Calculated properties

formula; space group; case; method; remark; result
a single Na adatom on monolayer 1T-ZrS2; -; -; transition-state theory on r²SCAN+rVV10; "this method missed its lab check on barriers; may depend on the cell and k-mesh"; "rate constant k_hop(25 °C) per path, easiest direction 1.1e+10 s⁻¹; rate constant k_hop(100 °C) per path, easiest direction 3.3e+10 s⁻¹; rate constant k_hop(250 °C) per path, easiest direction 1.2e+11 s⁻¹"
zinc-blende silicon carbide; -; Ni substitutional on Si (NiSi), 3C polytype, charge +1, spin 1/2, about C3v symmetry, nucleus: Ni with 4 C at 1.92 to 1.93 Å, part of the defect and with the most spin; DD-PBE0 on HSE06 geometries; -; Voronoi spin population of the atom 0.515 electrons
polar Pca2₁ HfO2 containing Er on 6.25% of cation sites together with compensating O-site vacancies on 1.56% of O sites; -; (111) film at 0% biaxial strain, one quasi-random Hf30Er2O63 cell, uniform polarization reversal through the tetragonal structure; PBEsol; not checked against measurements; "polarisation switching barrier 63.8 meV per formula unit; energy of the switched state referenced to the as-built state, dopants staying on the same sites 14.2 meV per formula unit; P_s along c (ΔP/2) 49.8 μC/cm2"
cubic Cu (copper); Fm-3m, cubic; substitutional-interstitial Mn-O pair (Mn on the Cu site), 108-site supercell, 1.90 Å apart, sharing 4 host neighbours, O beside 5 Cu; RPBE on rescaled r²SCAN geometries; not checked against measurements; binding energy of the complex (positive if association is favoured) 0.485 eV
the reaction Rh(cod)(Cp)* → Rh(cyclo[CCHCHCHCH])(cod)* + H* on Rh(211) precovered with 11.2 H per nm²; -; 1.78 nm² cell, cod: 1,5-cyclooctadiene; harmonic transition-state theory on optB88-vdW//rev-vdW-DF2; "the same calculation in rev-vdW-DF2 missed its lab check on clean surfaces' barriers; an adsorbate's ring lies on the surface, and has nearly left its metal; may be too fast, as any rise to the separated fragments isn't counted"; "log10 k_fwd (s⁻¹) at 200 °C -1.6; log10 k_fwd (s⁻¹) at 300 °C 0.9; log10 k_fwd (s⁻¹) at 400 °C 2.6"
bare Ru(0001); -; Ti atom (bonded to 4 F, and to Ru of the surface) of intact adsorbed TiF4, coverage 0.99 per nm²; r²SCAN ΔSCF on r²SCAN+rVV10 geometries; "not checked against measurements; less sure for a transition metal in a compound"; "work-function-corrected Ti 2p3/2 binding energy shift vs. Ti with 4 bonded F neighbours in TiF4 vapour (Φ of the adsorbate-free surface added) -6.50 eV; titanium 2p3/2 chemical shift (initial-state part, relative to titanium bonded to 4 F in TiF4 vapour, after adding the work function of the surface without adsorbates) -1.51 eV; final-state (FS) term of the Ti 2p3/2 CLS (ref. Ti bound to 4 F in TiF4 gas, adsorbate-free surface WF added) -4.99 eV"
amorphous In-Ga-Zn oxide (In:Ga:Zn = 1:1:2); -; "Ga atom (neighbours O at 1.82, 1.85 and 1.86 Å; H at 1.65 Å; nearest metal Ga at 3.01 Å; 1.65 Å from the defect) at an O vacancy holding one H (charge +1; as H on metal; the missing O was bonded to 1 Ga and 2 Zn; nearest metals Ga at 1.9 Å, Zn at 1.9 Å, Zn at 2.5 Å, Ga at 3.3 Å and Zn at 3.4 Å)"; r²SCAN ΔSCF; "not checked against measurements; a learned potential made the glass; without the cell's charged background, about 0.2 eV higher per unit of positive charge"; XPS chemical shift ΔE_b of the Ga 2p level relative to its mean in the defect-free film 0.35 eV
beta-Si3N4; P63/m; Ba on Si's site; HSE06; a further charge may be stable; maximum stable charge state 1 e
Zn2SnO4 (P4122) doped with 1.5×10^21 cm^-3 H on O sites (3.12% substitution); -; periodic array of neutral dopants, site beside 3 Zn and 1 Sn, at the undoped r2SCAN lattice, site symmetry 1, no spin-orbit coupling; LAK on r²SCAN geometries; not checked against measurements; penetration of the Fermi level into the conduction band of the impurity-free host with as many electrons in a uniform positive background 1.366 eV
La–K co-substituted SrZrO3 perovskite, 1 La + 1 K on Sr sites in a 8-f.u. cell; -; lowest arrangement found, stress-free, space group Pm, pseudocubic axes a ≤ b ≤ c; LDA; not checked against measurements; "unit cell parameter a 4.052 angstrom; lattice parameter b 4.054 angstrom; lattice parameter c 4.066 angstrom; cell volume divided by the number of formula units 66.78 Å3; average inter-octahedral bond angle at the shared anions 154.7 degrees; greatest deviation of any interaxial angle from 90° 0.6 degrees"
HfO2; Pca21; C on O's site next to Ta on Hf's site, charge 0, spin 1/2, on the O site with 3 Hf at a mean 2.10 Å, about C1 symmetry, nucleus: O with 3 Hf at 2.14 to 2.24 Å and 1 Ta at 2.21 Å, 2.74 Å from the atom with the most spin; r²SCAN on HSE06 geometries; "this charge is never the stable one; the electron may be partly the host's own; in a test radical the isotropic part was over 25% off the all-electron value"; "isotropic ¹⁷O HFCC -23.3 MHz; electron–nuclear dipolar coupling constant T for ¹⁷O (A∥ = A_iso + 2T) -6.30 MHz"
m-zirconia; -; Y–Si defect pair (YZr–SiZr), charge 0, spin 1/2, about C1 symmetry, nucleus: Zr with 7 O at 2.05 to 2.31 Å, 2.12 Å from the atom with the most spin; HSE06; "a lower, rearranged state exists; the isotropic part is numerically unsure by about 3 MHz; the isotropic part lacks core polarization"; "⁹¹Zr principal hyperfine coupling constant of smallest magnitude 20.9 MHz; intermediate-magnitude principal value of the ⁹¹Zr hyperfine tensor 23.4 MHz; A(⁹¹Zr) principal value (largest in magnitude) 24.7 MHz"
gas-phase dissociative ionization e⁻ + As(NH2)(NHtBu)2 → As(NHtBu)2⁺ + NH2 + 2 e⁻; -; -; B2GP-PLYP-D3(BJ)//ωB97X-D3(BJ); not checked against measurements; thermodynamic threshold energy at 0 K 8.36 eV
(101) face of α-cristobalite SiO2 carrying 4.9 OCH3 per nm²; -; etch step (*O)3Si(OCH3) + HCl(g) → (*O)2SiCl(OCH3) + *OH (HCl breaking the Si-O back bond), 1.63 nm² cell; r²SCAN+rVV10; not checked against measurements; "adsorption energy ΔE_ads of the unreacted species (more negative = more strongly bound) -0.39 eV; product energy minus the sum of the isolated reactant energies 1.01 eV; reaction energy ΔE at the best site identified (product minus isolated reactants) 0.23 eV"
gas-phase reaction InH(CH3)2 + H2 → InH2(CH3) + CH4; -; -; ωB97X-D3(BJ); -; "length of the newly formed In–H bond in the first product 1.73 angstrom; In–H Mayer bond order in the first product (new bond) 0.94; charge on In in the first product from Hirshfeld population analysis 0.50 e; length of the new hydrogen–carbon bond in the second reaction product 1.10 angstrom; Mayer bond order of the second product's new hydrogen–carbon bond 1.00"
2H-MoSe2 (space group P63/mmc) with W replacing 4.17% of the Mo atoms (6.7×10²⁰ cm⁻³); -; bulk layered crystal, periodic array of neutral dopants, at the undoped r2SCAN+rVV10 lattice, site symmetry -6m2; r²SCAN+rVV10; not checked against measurements; "mean radius R_1 of the first coordination shell of W 2.529 angstrom; distance of W from the ideal lattice position 0.00 angstrom; average nearest-neighbor distance of the replaced atom in the undoped crystal 2.530 angstrom"
amorphous oxide of In and Ga in the atomic ratio 1:2; -; "O atom (bonded to 3 Ga; 3.66 Å from the defect) (the higher in coupling of 2 such) at interstitial H (charge -1; as a hydroxyl; nearest metals Ga at 2.4 Å, Ga at 2.4 Å, Ga at 2.5 Å, Ga at 2.7 Å and In at 2.9 Å)"; r2SCAN; "such values missed their lab check; a learned potential made the glass; metals trap two of the electrons, and in HSE06 such forms are almost never as stable as charge +1; includes a lasting rearrangement of the glass"; "¹⁷O quadrupolar coupling constant C_Q 5.72 MHz; asymmetry parameter η of the electric field gradient tensor 0.07"
reaction Hf(CH3)Cp2* → Hf(CH3)(Cp)* + (Cp)* on Si-terminated HfSi(210) (axes b < c < a); -; -; harmonic transition-state theory on optB88-vdW//rev-vdW-DF2; the same calculation in rev-vdW-DF2 missed its lab check on barriers; "log10 k_fwd (s⁻¹) at 200 °C 10.0; log10 k_fwd (s⁻¹) at 300 °C 10.5; log10 k_fwd (s⁻¹) at 400 °C 10.8; lg(k_rev/s⁻¹) at 300 °C, site-normalised, unit coverages 5.8"
amorphous InGaZnO4 with 6.9 OH per nm²; -; band of the O-H stretch of OH bonded to Ga (one mode per cell) at the reacting site before the step O-H* + SiMe3(NMe2) → O-SiMe3* + HNMe2, 1.2 nm² cell; PBEsol; "not checked against measurements; one small patch, and a learned potential made the glass"; IR intensity per cell with the field normal to the surface 12 km/mol
the gas-phase ligand exchange AlH(CH3)2 + TiCl4 → AlH(CH3)Cl + Ti(CH3)Cl3; -; -; PW6B95-D3(BJ)//ωB97X-D3(BJ); "not checked against measurements; DFT didn't confirm the whole path; the saddle lies below the separated products; a lower saddle may exist; part of the path wasn't followed, so the barrier may be higher"; H(TS) − ΣH(isolated reactants) at 298 K for the singlet path -20.4 kJ mol⁻¹
gaseous Ti(C9H27Si4)(NMe2)3 (C9H27Si4 has SMILES C[Si](C)(C)[Si-]([Si](C)(C)C)[Si](C)(C)C); -; from the crystal with space group R3c, 2 formula units per primitive cell, hypothetical packing copied from the Hf analogue; rev-vdW-DF2; -; "dipole moment μ 3.76 D; lowest harmonic vibrational frequency 27 cm-1; ⟨Ti–N⟩ 1.897 angstrom; ⟨Ti–Si⟩ 2.640 angstrom"
Mo(C6H6)2 on OH/H-terminated Si(100)-(2×1), one of each per dimer, with the OH groups all on one side of the dimer row; -; coverage 0.85 per nm², intact; RPBE-D3//r²SCAN+rVV10; "not checked against measurements; the surface is metastable, as it has a lower form"; adsorbate binding energy E_b (more negative = stronger binding) -0.83 eV
Ta; Im-3m; kink in the step along [1-11] on the (110) surface, unreconstructed, from the vicinal (13 11 -4) surface with kinks 9.5 Å apart and terraces 9.6 Å wide, for the Ta atom with 13 neighbours within 3.41 Å; PBEsol; -; "outward relaxation perpendicular to the vicinal surface relative to the bulk-terminated position 0.15 angstrom; average bond length change relative to bulk 0.0 %; centroid of the occupied d-projected DOS with respect to E_F -1.76 eV"
sinoite (disilicon dinitride oxide); -; Mn substitutional on Si (MnSi), charge -1, spin 2, about C1 symmetry, nucleus: Si with 1 O at 1.64 Å and 3 N at 1.67 to 1.74 Å, 3.13 Å from the atom with the most spin; HSE06; the isotropic part lacks core polarization; "weakest principal silicon-29 hyperfine coupling -3.95 MHz; ²⁹Si hyperfine parameter A_2 (principal values ordered by magnitude) -4.43 MHz; ²⁹Si A-tensor eigenvalue of greatest magnitude -5.79 MHz"
monoclinic gallium oxide; -; H–C defect pair (H_i–C_O), on the O site with 3 Ga neighbours at a mean 1.91 Å, net spin 1 μB at charge +2 and 0 μB at charge +1, in a metastable form at charge +1; HSE06; "it has rearranged away from the named sites; one charge is never the lowest (negative U); such values missed their lab check"; "Franck–Condon energy E_FC in final charge state +2, from the ground-state geometry of initial charge state +1 1.49 eV; S_HR in charge state +2, from the geometry of charge state +1 34; 1D effective phonon energy ħΩ, charge +2, +2/+1 CCD 39 meV; Franck–Condon energy E_FC in final charge state +1, from the ground-state geometry of initial charge state +2 1.93 eV; S_HR in charge state +1, from the geometry of charge state +2 39; 1D effective phonon energy ħΩ, charge +1, +2/+1 CCD 47 meV"
anatase titanium dioxide; -; Be interstitial (Be_i), in the lowest form on its migration path; PBEsol; not checked against measurements; "lowest principal value of the elastic dipole tensor for q = +2, E_F = E_VBM (positive = expansive) 3.9 eV; middle eigenvalue of the elastic dipole tensor, charge state +2, E_F at the valence band maximum (positive for lattice expansion) 3.9 eV; P_max(q = +2, E_F = E_VBM), largest eigenvalue of the elastic dipole tensor (positive = expansion) 6.8 eV"
reaction of SiF3-SiF3 with H2O in water breaking the Si-Si bond (Si cluster model); -; 3 further explicit waters, in pure water, associative path; r²SCAN-D4/SMD//B3LYP-D4; "this method missed its lab check; the change with temperature is unreliable"; "log10(k_Eyring/s⁻¹) per bond at 80 °C in pure water 3.9; log10(k_Eyring/s⁻¹) per bond at 160 °C in pure water 5.6"
cubic HfC (hafnium carbide); Fm-3m, cubic; vacancy-assisted Al migration, on Hf's site, paired with a vacancy of Hf, rich limits set by the pure elements or spontaneous vacancies, ignoring other compounds; optB86b-vdW on r²SCAN geometries; "the same calculation in r2SCAN missed its lab check; a lower path may be missing; diffusion in real samples may be far faster"; "Hf-rich activation energy for diffusion via equilibrium vacancies 12.01 eV; C-rich activation energy for diffusion via equilibrium vacancies 10.59 eV"
Ga vacancy near the pseudomorphic Al0.25Ga0.75N/GaN(0001) interface; -; 3.6 Å into the GaN from interface 1, the Ga face, (0001), of GaN against Al0.25Ga0.75N, at a site bonded to 4 N; HISS; "one site in one model; the same calculation in HSE06 missed its lab check"; "effective U for charge state -1 0.50 eV; effective U for charge state -2 0.42 eV"
cubic yttrium oxide; -; N–Al defect pair (NO–AlY), charge 0, spin 1/2, on the Y site with 6 O at a mean 2.28 Å, about C1 symmetry, nucleus: Al with 3 O at 1.84 to 1.88 Å and 1 N at 1.95 Å, part of the defect, 1.95 Å from the atom with the most spin; DD-PBE0 on HSE06 geometries; the isotropic part lacks core polarization; "isotropic component of the aluminum-27 hyperfine interaction -35.6 MHz; ²⁷Al dipolar hyperfine coupling b (A_∥ = a_iso + 2b) -0.69 MHz"
cubic ordered Ga0.875Al0.125As; F-43m, cubic; Ti interstitial (Ti_i), an ordered alloy; HSE06; -; "d_min(Ti–Ga), q = +2 2.66 angstrom; d_min(Ti–Ga), q = +1 2.62 angstrom"
fluorine interstitial close to the amorphous Al2O3/amorphous InGaZnO4 interface; -; 6.3 Å into the amorphous InGaZnO4 from interface 2, bonded to 2 In at charge +1, bonded to 2 In + 1 Zn at charge -1; r2SCAN; "one site in one model; a metastable level in HSE06; involves a charge at which the stack's own anions bond to each other; the same calculation in HSE06 missed its lab check"; Fermi level above the amorphous InGaZnO4 VBM at which charge states +1 and 0 have equal formation energy 0.81 eV